DFT results

formula  system  method  remark  result
an isolated pair of neutral Na and As atoms  lowest electronic state found, relative to the separate atoms  scalar-relativistic r2SCAN  not checked against measurements  interaction energy at a separation of 1.8 Å 2.959 eV; interaction energy at a separation of 2 Å 0.931 eV; interaction energy at a separation of 2.2 Å -0.375 eV; interaction energy at a separation of 2.4 Å -1.034 eV
sodium–iridium neutral-atom pair in isolation  most stable electronic state found, E = 0 for the dissociated atoms  scalar-relativistic MP2  not checked against measurements  interaction energy at a separation of 0.45 Å 1717.7 eV; interaction energy at a separation of 0.5 Å 1247.7 eV; interaction energy at a separation of 0.6 Å 683.7 eV; interaction energy at a separation of 0.7 Å 399.9 eV; interaction energy at a separation of 0.8 Å 245.9 eV